Computed values

[PBEsol] orthorhombic Ag2PdS in Cmcm (remark: without LO-TO splitting): ω_max(Γ) = 352 1/cm
[HSE06] tetragonal Ac2ZnO4 in I4/mmm, biaxially strained by -1% in the (001) plane: computed VBM–CBM gap = 2.22 eV
[r2SCANh] triclinic FeAuFBr3 in P1: largest single-site spin moment (m_max) = 3.981 μB
[optB88-vdW] hexagonal TaLiTe2 in P63/mmc: lowest zone-center optical phonon frequency (negative if imaginary) = 33.42 1/cm
[HLE17] rhombohedral TiMnCl6 in R-3: net magnetization = 0.62 Bohr magnetons per atom
[PBEsol] trigonal RuRb2F6 in P-3m1, lattice fixed to that of Cs2RuF6: computed VBM–CBM gap = 0.00 eV
[PET-OMat-S (machine-learned potential)] hexagonal InTi4N2S in P-6m2: incompressibility = 144 GPa
[PBEsol+U] Tm2O2Te in P-3m1 (remark: doubtful: the run may have ended in a false, metastable or unconverged electronic or spin state): net magnetization = 0.72 Bohr magnetons per atom